Calculated properties

| crystal | space group | case | theory | remark | E$_f$ [eV] |
|---|---|---|---|---|---|
| ScZrGa$_2$Ge$_2$ | Amm2, no. 38 | neutral Sc vacancy, vs. pure elements, 36 atoms/cell | PET-OMat-S (machine-learned potential) | - | 2.68 |
| lanthanum hexaboride (LaB$_6$) | Pm$\bar{3}$m, no. 221 | neutral native La interstitial, La-rich environment, 28 atoms per supercell | r2SCAN+rVV10 | doubtful: it includes the strain energy of another functional's geometry | 11.30 |
| ordered CdS$_{0.5}$Se$_{0.5}$ | P$\bar{4}$m2, no. 115 | neutral S on the Se site, +3% biaxial (001) strain, 32-atom supercell, elemental reference states | PW91 | doubtful: it includes the strain energy of another functional's geometry | -0.15 |
| Ba2SrTi3O9 | P4mm | neutral O vacancy (site 6 of 6), 30-atom cell, from the pure elements | DFT-PBE | doubtful: it includes the strain energy of another functional's geometry | 4.91 |
| Zn3CdCl8 | R-3m | neutral Cd-on-Zn antisite, 24-atom cell, from the pure elements | rev-vdW-DF2 | - | 0.13 |
| Si$_6$Sn$_3$GeC$_2$ | P3, no. 143 | neutral Si vacancy (site 2 of 2), vs. pure elements, 36 atoms/cell | DFT-PBEsol | - | 3.03 |
| HfSnO4 | P21/m | neutral Hf vacancy, 24-atom cell, from the pure elements | MACE-MPA-0 (machine-learned potential) | - | 16.36 |
| Mg3Zn2S5 | I4/mmm | neutral Mg vacancy (site 2 of 2), 50-atom cell, from the pure elements | PET-MAD-S 1.6+D3(BJ) (machine-learned potential) | - | 5.08 |
| AlB$_2$As$_2$P | P3m1, no. 156 | neutral Al vacancy (site 2 of 2), vs. pure elements, 48 atoms/cell | PET-MAD-S 1.6 (machine-learned potential) | - | 1.26 |
| Zn5S3Se2 | Cm | neutral Se-on-S antisite (site 2 of 3), 30-atom cell, from the pure elements | DFT-PBE | doubtful: it includes the strain energy of another functional's geometry | 0.38 |
| InScS$_3$ | P6$_3$/mmc, no. 194 | neutral S vacancy (4-fold site), vs. pure elements, 30 atoms/cell | DFT-PBE | doubtful | 1.88 |
| MgZn2S3 | Cm | neutral Zn vacancy (site 1 of 4), 36-atom cell, from the pure elements | r2SCAN+D3(BJ)-ATM | doubtful: it includes the strain energy of another functional's geometry | 4.92 |
| Na3Bi | Fm-3m | neutral Na vacancy (next to 4 Bi and 4 Na), 32-atom cell, Bi-rich | MACE-MPA-0 (machine-learned potential) | - | -0.20 |
| B2 CoAl | Pm-3m | neutral Co vacancy, 32-atom cell, Co-rich | SevenNet-l3i5 (machine-learned potential) | - | 1.00 |
| InGa3Al2Sb6 | P3m1 | neutral Sb vacancy (next to 1 Al and 3 Ga), 36-atom cell, from the pure elements | PET-OMat-S (machine-learned potential) | - | 2.73 |
| Na$_5$ReO$_6$ | C2/m, no. 12 | neutral Na vacancy (site 3 of 3), vs. pure elements, 36 atoms/cell | DFT-PBE | - | 3.59 |
| KLiTi$_4$O$_8$ | F$\bar{4}$3m, no. 216 | neutral O vacancy (3-fold site), vs. pure elements, 28 atoms/cell | vdW-DF-C09 | doubtful: it includes the strain energy of another functional's geometry | 5.04 |
| SnS2 | I-42d | neutral Sn vacancy, 30-atom cell, Sn-rich | DFT-PBEsol | doubtful: it includes the strain energy of another functional's geometry | 2.20 |
| niobium(IV) oxide (NbO$_2$) | I4$_1$/a, no. 88 | neutral H interstitial, Nb-rich environment, 24 atoms per supercell | DFT-PBEsol | - | 0.85 |
| scheelite hafnium germanate | - | neutral native O interstitial, vs. pure elements, 24 atoms/cell | DFT-PBEsol | - | 2.17 |
| HfZr5N6 | C2/m | neutral N interstitial, 24-atom cell, from the pure elements | DFT-PBEsol | - | 3.00 |
| ordered Si$_{0.5}$Ge$_{0.5}$ | Cm, no. 8 | neutral H interstitial, Ge-rich environment, 32 atoms per supercell | MACE-MPA-0 (machine-learned potential) | - | 1.01 |
| NbVN$_2$ | Pmm2, no. 25 | neutral vanadium on the Nb site, vs. pure elements, 32 atoms/cell | MACE-MPA-0 (machine-learned potential) | - | 0.12 |
| In$_2$Ga$_3$AlAs$_6$ | Cm, no. 8 | neutral Ga on the In site (site 1 of 2), vs. pure elements, 36 atoms/cell | MACE-MPA-0 (machine-learned potential) | - | -0.29 |
| Sn2SiGe3 | P3m1 | neutral Sn vacancy (site 2 of 4), 36-atom cell, from the pure elements | AM05 | doubtful: it includes the strain energy of another functional's geometry | 1.10 |
| α-stannous sulfide | - | neutral Sn on the S site, S-rich environment, 32 atoms per supercell | rVV10 | - | 3.90 |
| Sn$_2$GeSi$_3$N$_8$ | Pm, no. 6 | neutral H interstitial, vs. pure elements, 28 atoms/cell | DFT (r2SCAN) | - | 0.50 |
| MnZnF$_4$ | Cmmm, no. 65 | neutral F vacancy (next to 2 Mn and 1 Zn), vs. pure elements, 24 atoms/cell | DFT-PBE | - | 4.78 |
| zinc blende ZnS | F-43m | neutral H interstitial, 32-atom cell, Zn-rich | DFT (LDA) | - | 2.36 |
| In$_3$Ga$_2$P$_3$As$_2$ | Cm, no. 8 | neutral As vacancy (next to 1 Ga and 3 In), vs. pure elements, 30 atoms/cell | PET-OMat-S+D3(BJ) (machine-learned potential) | - | 1.63 |
| wurtzite BAs | P63mc | neutral H interstitial, 36-atom cell, As-rich | SCAN | doubtful: it includes the strain energy of another functional's geometry | 2.25 |
| β-trisilicon tetranitride | P6$_3$/m, no. 176 | neutral Si vacancy, N-rich environment, 42 atoms per supercell | SevenNet-l3i5+D3(BJ) (machine-learned potential) | - | 8.56 |